DFT results

## gas-phase reaction RuO4 + SiF(OH)(OSiH3)2 → RuO3(OSiF(OSiH3)2)(OH), second reactant: a molecular model of a silanol beside a fluoride; surface modeled: silica
ωB97X-D3(BJ) results
remark: a species has a lower, rearranged form
separation in the product of the hydrogen and oxygen atoms whose bond was cleaved: 1.85 Å
H-O Mayer BO (cleaved bond, product): 0.02
d(Ru–O) of the new bond in the product: 2.00 Å
BO_Mayer(Ru–O) of the new bond in the product: 0.67
d(H–O) of the new bond in the product: 0.98 Å
BO_Mayer(H–O) of the new bond in the product: 0.93

## addition channel of the gas-phase MoO2Cl2 + CH3OH reaction leading to MoO(CH3O)(OH)Cl2
ωB97X-D3(BJ) results
separation in the product of the hydrogen and oxygen atoms whose bond was cleaved: 4.14 Å
H-O Mayer BO (cleaved bond, product): 0.00
d(Mo–O) of the new bond in the product: 1.83 Å
BO_Mayer(Mo–O) of the new bond in the product: 1.10
d(H–O) of the new bond in the product: 0.96 Å
BO_Mayer(H–O) of the new bond in the product: 0.94

## reactant complex of the gas-phase protolysis Ir(acac)(CO)2 + HN(CH3)2 → Ir(N(CH3)2)(CO)2 + Hacac, singlet; Hacac: acetylacetone (enol), acac: acetylacetonate
ωB97X-D3(BJ) results
d(H–O) for the bond formed by the reaction: 1.78 Å
Mayer bond order (MBO) of the H–O bond created during the reaction: 0.14

## gas-phase reactant complex for MoO2Br2 + Si(OH)(NH2)3 → MoO(OSi(NH2)3)(OH)Br2, singlet; second reactant: a molecular model of a silanol on nitride; surface modeled: silicon nitride
ωB97X-D3(BJ) results
H-O bond length (bond that breaks during the reaction): 0.97 Å
Mayer bond order (MBO) of the H–O bond cleaved during the reaction: 0.92
d(Mo–O) for the bond formed by the reaction: 3.82 Å
Mayer bond order (MBO) of the Mo–O bond created during the reaction: 0.00
d(H–O) for the bond formed by the reaction: 2.04 Å
Mayer bond order (MBO) of the H–O bond created during the reaction: 0.03

## reactant complex of the gas-phase reaction CoCp(CO) + Si(OH)(OSiH3)3 → CoH(OSi(OSiH3)3)Cp(CO), triplet; second reactant: a molecular model of a lone silanol; surface modeled: silica
ωB97X-D3(BJ) results
H-O bond length (bond that breaks during the reaction): 0.96 Å
Mayer bond order (MBO) of the H–O bond cleaved during the reaction: 0.92
d(Co–H) for the bond formed by the reaction: 2.82 Å
Mayer bond order (MBO) of the Co–H bond created during the reaction: 0.00
d(Co–O) for the bond formed by the reaction: 2.38 Å
Mayer bond order (MBO) of the Co–O bond created during the reaction: 0.12

## transition state of the gas-phase reaction Al(CH3CH(CH3)O)(CH3)2 + Si(NH2)4 → Al(NHSi(NH2)3)(CH3)2 + CH3CH(CH3)OH, singlet path; second reactant: a molecular model of an amino group; surface modeled: silicon nitride
ωB97X-D3(BJ) results
distance between the H and O atoms of the bond being made: 1.18 Å
Mayer bond order of the developing hydrogen–oxygen bond: 0.51

## the reactant complex of the gas-phase reaction CH3C(O)OH + Si(O)(OSiH3)2 → Si(OH)(OSiH3)2(OC(O)(CH3)), singlet; second reactant: a molecular model of a silanone, which is an Si=O; surface modeled: silica
ωB97X-D3(BJ) results
H-O bond length (bond that breaks during the reaction): 1.04 Å
Mayer bond order (MBO) of the H–O bond cleaved during the reaction: 0.82
d(H–O) for the bond formed by the reaction: 3.72 Å
Mayer bond order (MBO) of the H–O bond created during the reaction: 0.00
d(Si–O) for the bond formed by the reaction: 1.80 Å
Mayer bond order (MBO) of the Si–O bond created during the reaction: 0.72

## transition state of the gas-phase reaction RuO4 + HOSiH2OSiH2OH → RuO3(OSiH2OSiH2OH)(OH), singlet path; path: proton relay through the neighboring OH; second reactant: a molecular model of a pair of neighbouring silanols; surface modeled: silica
ωB97X-D3(BJ) results
H-O distance (shorter breaking bond): 1.26 Å
H-O Mayer bond order (shorter breaking bond): 0.44
H-O distance (longer breaking bond): 1.53 Å
H-O Mayer bond order (longer breaking bond): 0.19
distance between the Ru and O atoms of the bond being made: 2.22 Å
Mayer bond order of the developing ruthenium–oxygen bond: 0.50

## the reactant complex of the gas-phase reaction Ru(chd)(CO)2 + SiH3OH → RuH(OSiH3)(chd)(CO)2, singlet; second reactant: a molecular model of a lone silanol, in its smallest model; surface modeled: silica; chd: 1,3-cyclohexadiene
ωB97X-D3(BJ) results
H-O bond length (bond that breaks during the reaction): 0.96 Å
Mayer bond order (MBO) of the H–O bond cleaved during the reaction: 0.93
d(Ru–H) for the bond formed by the reaction: 3.65 Å
Mayer bond order (MBO) of the Ru–H bond created during the reaction: 0.00
d(Ru–O) for the bond formed by the reaction: 3.37 Å
Mayer bond order (MBO) of the Ru–O bond created during the reaction: 0.00

## gas-phase reaction H2O + cyclo[OSiH2OSiH2OSiH2] → HOSiH2OSiH2OSiH2OH, second reactant: a molecular model of a siloxane ring of three Si; surface modeled: silica
ωB97X-D3(BJ) results
separation in the product of the hydrogen and oxygen atoms whose bond was cleaved: 1.94 Å
H-O Mayer BO (cleaved bond, product): 0.04
d(H–O) of the new bond in the product: 0.97 Å
BO_Mayer(H–O) of the new bond in the product: 0.91
d(Si–O) of the new bond in the product: 1.66 Å
BO_Mayer(Si–O) of the new bond in the product: 1.13

## the gas-phase reaction MoOCl4 + Si(OH)(OSiH3)3 → Mo(OSi(OSiH3)3)(OH)Cl4, second reactant: a molecular model of a lone silanol; surface modeled: silica
ωB97X-D3(BJ) results
separation in the product of the hydrogen and oxygen atoms whose bond was cleaved: 4.11 Å
H-O Mayer BO (cleaved bond, product): 0.00
d(Mo–O) of the new bond in the product: 1.79 Å
BO_Mayer(Mo–O) of the new bond in the product: 1.16
d(H–O) of the new bond in the product: 0.97 Å
BO_Mayer(H–O) of the new bond in the product: 0.92

## gas-phase addition TS for MoO2F2 + CH3OH → MoO(CH3O)(OH)F2, S = 0 pathway
ωB97X-D3(BJ) results
d(H–O) of the breaking bond: 1.26 Å
Mayer bond order for the H-O bond being cleaved: 0.38
distance between the Mo and O atoms of the bond being made: 2.07 Å
Mayer bond order of the developing molybdenum–oxygen bond: 0.61
distance between the H and O atoms of the bond being made: 1.18 Å
Mayer bond order of the developing hydrogen–oxygen bond: 0.51

## the gas-phase reaction Mo(MeCp)(CO)(NO) + HOSiH2OSiH2OH → MoH(OSiH2OSiH2OH)(MeCp)(CO)(NO), second reactant: a molecular model of a pair of neighbouring silanols; surface modeled: silica
ωB97X-D3(BJ) results
separation in the product of the hydrogen and oxygen atoms whose bond was cleaved: 3.48 Å
H-O Mayer BO (cleaved bond, product): 0.00
d(Mo–H) of the new bond in the product: 1.69 Å
BO_Mayer(Mo–H) of the new bond in the product: 0.78
d(Mo–O) of the new bond in the product: 2.03 Å
BO_Mayer(Mo–O) of the new bond in the product: 0.72

## the reactant complex of the gas-phase addition MoO2Br2 + CH3OH → MoO(CH3O)(OH)Br2, singlet
ωB97X-D3(BJ) results
H-O bond length (bond that breaks during the reaction): 0.97 Å
Mayer bond order (MBO) of the H–O bond cleaved during the reaction: 0.94
d(Mo–O) for the bond formed by the reaction: 2.40 Å
Mayer bond order (MBO) of the Mo–O bond created during the reaction: 0.25
d(H–O) for the bond formed by the reaction: 3.23 Å
Mayer bond order (MBO) of the H–O bond created during the reaction: 0.00

## gas-phase addition TS for RuO4 + H2O → RuO3(OH)2, S = 0 pathway
ωB97X-D3(BJ) results
d(H–O) of the breaking bond: 1.33 Å
Mayer bond order for the H-O bond being cleaved: 0.34
distance between the Ru and O atoms of the bond being made: 2.16 Å
Mayer bond order of the developing ruthenium–oxygen bond: 0.64
distance between the H and O atoms of the bond being made: 1.12 Å
Mayer bond order of the developing hydrogen–oxygen bond: 0.61

## product complex of the gas-phase protolysis Rh(C2H4)2(acac) + HCl → Rh(C2H4)2Cl + Hacac, singlet; Hacac: acetylacetone (enol), acac: acetylacetonate
ωB97X-D3(BJ) results
d(H–O) for the bond formed by the reaction: 1.00 Å
Mayer bond order (MBO) of the H–O bond created during the reaction: 0.90

## gas-phase reaction Ru(C6H6) + Si(OH)4 → RuH(OSi(OH)3)(C6H6), second reactant: a molecular model of a silanol, in a model with no Si-H; surface modeled: silica
ωB97X-D3(BJ) results
separation in the product of the hydrogen and oxygen atoms whose bond was cleaved: 2.45 Å
H-O Mayer BO (cleaved bond, product): 0.00
d(Ru–H) of the new bond in the product: 1.60 Å
BO_Mayer(Ru–H) of the new bond in the product: 0.92
d(Ru–O) of the new bond in the product: 1.96 Å
BO_Mayer(Ru–O) of the new bond in the product: 0.61

## gas-phase reaction H2O + cyclo[CH2SiH2CH2SiH2] → CH3SiH2CH2SiH2OH, second reactant: a molecular model of a carbosilane ring of two Si; surface modeled: a low-k organosilicate
ωB97X-D3(BJ) results
H–O interatomic distance for the bond that reacts in the first reactant: 0.96 Å
first-reactant Mayer bond order for the H–O bond that undergoes reaction: 1.00
length of the silicon–carbon bond that reacts in the second reactant: 1.89 Å
Si–C Mayer bond order in the second reactant (reacting bond): 1.03
Hirshfeld atomic charge of Si at the reaction center in reactant 2: 0.34 e

## gas-phase reaction Mo(cyclo[CH2CHCHCHCHCHCH])(CO)2 + Si(OH)(NH2)3 → MoH(cyclo[CH2CHCHCHCHCHCH])(OSi(NH2)3)(CO)2, second reactant: a molecular model of a silanol on nitride; surface modeled: silicon nitride
ωB97X-D3(BJ) results
separation in the product of the hydrogen and oxygen atoms whose bond was cleaved: 3.53 Å
H-O Mayer BO (cleaved bond, product): 0.00
d(Mo–H) of the new bond in the product: 1.71 Å
BO_Mayer(Mo–H) of the new bond in the product: 0.79
d(Mo–O) of the new bond in the product: 2.07 Å
BO_Mayer(Mo–O) of the new bond in the product: 0.65

## transition state of the gas-phase reaction Hf(CH3O)3Cp + Si(NH2)4 → Hf(NHSi(NH2)3)(CH3O)2Cp + CH3OH, singlet path; second reactant: a molecular model of an amino group; surface modeled: silicon nitride
ωB97X-D3(BJ) results
remark: another of the model's groups binds in the highest saddle, which may lie too low
distance between the H and O atoms of the bond being made: 1.16 Å
Mayer bond order of the developing hydrogen–oxygen bond: 0.53

## gas-phase reaction Ru(C2H5)Cp(CO) + SiF(OH)(OSiH3)2 → RuH(OSiF(OSiH3)2)(C2H5)Cp(CO), second reactant: a molecular model of a silanol beside a fluoride; surface modeled: silica
ωB97X-D3(BJ) results
remark: a species has a lower, rearranged form
separation in the product of the hydrogen and oxygen atoms whose bond was cleaved: 2.31 Å
H-O Mayer BO (cleaved bond, product): 0.00
d(Ru–H) of the new bond in the product: 1.58 Å
BO_Mayer(Ru–H) of the new bond in the product: 0.77
d(Ru–O) of the new bond in the product: 2.06 Å
BO_Mayer(Ru–O) of the new bond in the product: 0.55

## the gas-phase reaction MoOF4 + Si(OH)(OSiH3)3 → Mo(OSi(OSiH3)3)(OH)F4, second reactant: a molecular model of a lone silanol; surface modeled: silica
ωB97X-D3(BJ) results
separation in the product of the hydrogen and oxygen atoms whose bond was cleaved: 3.41 Å
H-O Mayer BO (cleaved bond, product): 0.00
d(Mo–O) of the new bond in the product: 1.79 Å
BO_Mayer(Mo–O) of the new bond in the product: 1.15
d(H–O) of the new bond in the product: 0.97 Å
BO_Mayer(H–O) of the new bond in the product: 0.93

## gas-phase addition Mo((CH3)3CN)2(N(CH3)2)2 + H2O → Mo((CH3)3CNH)((CH3)3CN)(N(CH3)2)2(OH)
ωB97X-D3(BJ) results
separation in the product of the hydrogen and oxygen atoms whose bond was cleaved: 3.62 Å
H-O Mayer BO (cleaved bond, product): 0.00
d(Mo–O) of the new bond in the product: 1.99 Å
BO_Mayer(Mo–O) of the new bond in the product: 0.92
d(H–N) of the new bond in the product: 1.01 Å
BO_Mayer(H–N) of the new bond in the product: 0.92

## the gas-phase reaction Mo(CO)5 + Si(OH)(NH2)3 → MoH(OSi(NH2)3)(CO)5, second reactant: a molecular model of a silanol on nitride; surface modeled: silicon nitride
ωB97X-D3(BJ) results
remark: the product's new H bridges the metal and a ligand's carbon
separation in the product of the hydrogen and oxygen atoms whose bond was cleaved: 2.61 Å
H-O Mayer BO (cleaved bond, product): 0.02
d(Mo–H) of the new bond in the product: 1.80 Å
BO_Mayer(Mo–H) of the new bond in the product: 0.51
d(Mo–O) of the new bond in the product: 2.06 Å
BO_Mayer(Mo–O) of the new bond in the product: 0.63

## the gas-phase reaction MoO2Cl2 + C6H5OH → MoO(OC6H5)(OH)Cl2, second reactant: a molecular model of a phenolic hydroxyl; surface modeled: an oxidised carbon mask, or a resist
ωB97X-D3(BJ) results
separation in the product of the hydrogen and oxygen atoms whose bond was cleaved: 4.15 Å
H-O Mayer BO (cleaved bond, product): 0.00
d(Mo–O) of the new bond in the product: 1.85 Å
BO_Mayer(Mo–O) of the new bond in the product: 1.00
d(H–O) of the new bond in the product: 0.96 Å
BO_Mayer(H–O) of the new bond in the product: 0.94

## gas-phase reaction Ru(chd)(CO)2 + SiH3OH → RuH(OSiH3)(chd)(CO)2, second reactant: a molecular model of a lone silanol, in its smallest model; surface modeled: silica; chd: 1,3-cyclohexadiene
ωB97X-D3(BJ) results
remark: the path may end in a higher isomer of the product
separation in the product of the hydrogen and oxygen atoms whose bond was cleaved: 3.66 Å
H-O Mayer BO (cleaved bond, product): 0.02
d(Ru–H) of the new bond in the product: 1.59 Å
BO_Mayer(Ru–H) of the new bond in the product: 0.79
d(Ru–O) of the new bond in the product: 2.13 Å
BO_Mayer(Ru–O) of the new bond in the product: 0.59

## transition state of the gas-phase reaction Mo(CO)5 + B(OH)(OSiH3)2 → MoH(OB(OSiH3)2)(CO)5, singlet path; second reactant: a molecular model of boron's hydroxyl; surface modeled: silica
ωB97X-D3(BJ) results
d(H–O) of the breaking bond: 1.47 Å
Mayer bond order for the H-O bond being cleaved: 0.19
distance between the Mo and H atoms of the bond being made: 1.72 Å
Mayer bond order of the developing molybdenum–hydrogen bond: 0.50
distance between the Mo and O atoms of the bond being made: 2.22 Å
Mayer bond order of the developing molybdenum–oxygen bond: 0.36

## transition state of the gas-phase reaction Mo(cyclo[CH2CHCHCHCHCHCH])(CO)2 + B(OH)(OSiH3)2 → MoH(cyclo[CH2CHCHCHCHCHCH])(OB(OSiH3)2)(CO)2, singlet path; second reactant: a molecular model of boron's hydroxyl; surface modeled: silica
ωB97X-D3(BJ) results
d(H–O) of the breaking bond: 1.41 Å
Mayer bond order for the H-O bond being cleaved: 0.23
distance between the Mo and H atoms of the bond being made: 1.70 Å
Mayer bond order of the developing molybdenum–hydrogen bond: 0.55
distance between the Mo and O atoms of the bond being made: 2.20 Å
Mayer bond order of the developing molybdenum–oxygen bond: 0.30

## the reactant complex of the gas-phase protolysis Pt(acac)2 + CH3OH → Pt(CH3O)(acac) + Hacac, singlet; Hacac: acetylacetone (enol), acac: acetylacetonate
ωB97X-D3(BJ) results
d(H–O) for the bond formed by the reaction: 2.26 Å
Mayer bond order (MBO) of the H–O bond created during the reaction: 0.00

## transition state of the gas-phase reaction Ru(cymene) + Si(OH)(NH2)3 → RuH(OSi(NH2)3)(cymene), triplet path; second reactant: a molecular model of a silanol on nitride; surface modeled: silicon nitride; cymene: p-cymene
ωB97X-D3(BJ) results
remark: another of the model's groups binds in the highest saddle, which may lie too low
d(H–O) of the breaking bond: 1.65 Å
Mayer bond order for the H-O bond being cleaved: 0.15
distance between the Ru and H atoms of the bond being made: 1.62 Å
Mayer bond order of the developing ruthenium–hydrogen bond: 0.75
distance between the Ru and O atoms of the bond being made: 2.63 Å
Mayer bond order of the developing ruthenium–oxygen bond: 0.25

## the transition state of the gas-phase reaction Mo(cyclo[CH2CHCHCHCHCHCH])(CO)2 + Si(OH)2(OSiH3)2 → MoH(cyclo[CH2CHCHCHCHCHCH])(OSi(OH)(OSiH3)2)(CO)2, singlet path; second reactant: a molecular model of a geminal silanol; surface modeled: silica
ωB97X-D3(BJ) results
d(H–O) of the breaking bond: 1.40 Å
Mayer bond order for the H-O bond being cleaved: 0.23
distance between the Mo and H atoms of the bond being made: 1.70 Å
Mayer bond order of the developing molybdenum–hydrogen bond: 0.53
distance between the Mo and O atoms of the bond being made: 2.19 Å
Mayer bond order of the developing molybdenum–oxygen bond: 0.35

## reactant complex of the gas-phase reaction CH3CH2OH + Si(OH)3(Si(OH)3) → SiH(OH)3 + Si(OH)3(OCH2CH3), singlet; second reactant: a molecular model of an oxygen vacancy, which is an Si-Si bond; surface modeled: silica
ωB97X-D3(BJ) results
H-O bond length (bond that breaks during the reaction): 0.97 Å
Mayer bond order (MBO) of the H–O bond cleaved during the reaction: 0.94
length of the Si-Si bond cleaved in the reaction: 2.33 Å
Mayer bond order of the breaking Si–Si bond: 0.88
d(H–Si) for the bond formed by the reaction: 3.04 Å
Mayer bond order (MBO) of the H–Si bond created during the reaction: 0.00